{"compound": "freestanding ZrO₂ membrane with (100) faces and 6 cation layers, derived from the monoclinic P21/c polymorph", "system": "εxx = εyy = -3%, clean slab", "method": "r²SCAN+rVV10", "remark": "not checked against measurements", "mean bond length in cation plane 1 from each surface, averaged over both sides [Å]": 2.083, "mean bond length in cation plane 2 from each surface, averaged over both sides [Å]": 2.124, "mean bond length in cation plane 3 from each surface, averaged over both sides [Å]": 2.128}
{"compound": "a free-standing (001) film of 6 cation layers cut from monoclinic (P21/c) HfO2", "system": "with 1 × (3 O replaced by 2 N) on each face per 26 Å² cell", "method": "r²SCAN+rVV10", "remark": "not checked against measurements", "mean bond length in cation plane 1 from each surface, averaged over both sides [Å]": 2.086, "mean bond length in cation plane 2 from each surface, averaged over both sides [Å]": 2.122, "mean bond length in cation plane 3 from each surface, averaged over both sides [Å]": 2.132}
{"compound": "Pbcn Hf₀.₅Zr₀.₅O₂ (001) slab in vacuum (5 cation layers)", "system": "orientation given in the axes of a 5.0 × 5.7 × 5.2 Å cell, Hf planes alternating with Zr planes, both faces clean", "method": "r²SCAN+rVV10", "remark": "not checked against measurements", "mean bond length in cation plane 1 from each surface, averaged over both sides [Å]": 2.025, "mean bond length in cation plane 2 from each surface, averaged over both sides [Å]": 2.085, "mean bond length in cation plane 3 from each surface, averaged over both sides [Å]": 2.093}